Computed values

gaseous Mo(NtBu)2Cl2⁺ (doublet, cation of: bis(tert-butylimido)dichloromolybdenum) was studied in ωB97X-D3(BJ), where its centre-to-ligand Mo–N distance equals 1.725 Å, its centre-to-ligand Mo–Cl distance equals 2.229 Å, its Cl–Mo–Cl valence angle equals 119 °, its smallest Cl–Mo–N valence angle equals 109 °, its largest angle subtended at Mo by Cl and N equals 110 ° and its N–Mo–N valence angle equals 98 °.

the product complex of the gas-phase ligand exchange Mo(N(CH3)2)4 + SiH2Cl2 → Mo(N(CH3)2)3Cl + SiH2ClN(CH3)2 (singlet) was studied in ωB97X-D3(BJ), where its d(Mo–N) for the bond broken by the reaction equals 2.34 Å, its Mayer bond order of the Mo–N bond broken in the reaction equals 0.35, its d(Si–Cl) for the bond broken by the reaction equals 4.70 Å, its Mayer bond order of the Si–Cl bond broken in the reaction equals 0.00, its d(Mo–Cl) for the bond formed by the reaction equals 2.33 Å and its Mo-Cl MBO (bond formed on reaction) equals 1.01.

gaseous Mo(NtBu)2H2 was studied in PBE0-D3(BJ), where its R(Mo-N), central atom-ligand equals 1.719 Å, its R(Mo-H), central atom-ligand equals 1.727 Å, its IAO charge on the central Mo equals 1.10 e and its atoms-in-molecules (AIM) charge of the central Mo atom equals 1.98 e.

gaseous Mo(NMe2) (name: (dimethylamido)molybdenum) was studied in ωB97X-D3(BJ), where its distance between Mo and N equals 1.964 Å.

the reactant complex of the gas-phase reaction Mo(N(CH3)2)4 + HOSiH2OSiH2OH → Mo(OSiH2OSiH2OH)(N(CH3)2)3 + HN(CH3)2 (singlet; second reactant: a molecular model of a pair of neighbouring silanols; surface modeled: silica) was studied in ωB97X-D3(BJ), where its d(Mo–N) for the bond broken by the reaction equals 1.97 Å, its Mayer bond order of the Mo–N bond broken in the reaction equals 0.79, its d(H–O) for the bond broken by the reaction equals 0.99 Å, its Mayer bond order of the H–O bond broken in the reaction equals 0.86, its d(Mo–O) for the bond formed by the reaction equals 3.69 Å and its Mo-O MBO (bond formed on reaction) equals 0.03.

gaseous Mo(NtBu)Me2⁻ (doublet, anion of: (tert-butylimido)dimethylmolybdenum) was studied in ωB97X-D3(BJ) (remark: a ground state's spin is unsure), where its distance between Mo and N equals 1.725 Å, its centre-to-ligand Mo–C distance equals 2.169 Å, its C–Mo–C valence angle equals 122 °, its smallest C–Mo–N valence angle equals 118 ° and its largest angle subtended at Mo by C and N equals 121 °.

Within ωB97X-D3(BJ), the gas-phase ligand exchange Mo(N(CH3)2)4 + Al(CH3)2Cl → Mo(N(CH3)2)3Cl + Al(N(CH3)2)(CH3)2 is found to have a distance between the Mo and N atoms of the reacting bond in the first reactant of 1.93 Å, a Mo-N Mayer BO (reacting bond, reactant 1) of 0.96, a Hirshfeld atomic charge on molybdenum in reactant 1 of 0.64 e, a second reactant's reacting Al–Cl bond length of 2.11 Å, a Mayer bond order of the reacting Al-Cl bond in the second reactant of 1.14 and a Hirshfeld partial charge on the Al atom of the second reactant of 0.58 e.

Within ωB97X-D3(BJ), gaseous Mo(NtBu)⁺ (quartet, cation of: (tert-butylimido)molybdenum) is found to have a distance between Mo and N of 1.662 Å.